DFT results

formula & symmetry & functional & effective mass of holes at an angle of 4° to [110] [m0] \\
\hline
C12H8N2NaO8P & P-1 & r2SCAN+rVV10 & 15 \\